- MnTlF4 in C2/c: r2SCAN+U √⟨u²⟩ per Cartesian component for Tl at 0 K 0.046 angstrom, √⟨u²⟩ per Cartesian component for Mn at 0 K 0.042 angstrom, √⟨u²⟩ per Cartesian component for F at 0 K 0.071 angstrom
- Ga2Mn in P4/mmm: r2SCAN √⟨u²⟩ per Cartesian component for Mn at 0 K 0.039 angstrom, √⟨u²⟩ per Cartesian component for Ga at 0 K 0.045 angstrom